Within HSE06 hybrid DFT, the (11-20) surface of ScCuSe2 [P3m1] (11.7 Å film) is found to have an average nearest-neighbor distance of 2.456 Å, a geometric slab thickness excluding atomic radii of 10.14 Å and a minimum atomic pair distance r_min of 2.375 Å.